First-principles data

OsTl2Br4Cl2 in C2/m, no. 12, 189Os Mössbauer spectrum | r2SCAN+rVV10 | isomer shift against a source of ¹⁸⁹Ir (Os) 0.97 mm/s
Ca2RuOsO6 in P21/m, 189Os Mössbauer spectrum | r²SCAN | isomer shift against a source of ¹⁸⁹Ir (Os) 0.50 mm/s
OsLa6K4I14 in P4/mnc, no. 128, 189Os Mössbauer spectrum | r2SCAN+rVV10 | isomer shift against a source of ¹⁸⁹Ir (Os) -3.13 mm/s
Na2Tl2OsO6 in C2/m, 189Os Mössbauer spectrum | r²SCAN | isomer shift against a source of ¹⁸⁹Ir (Os) -2.36 mm/s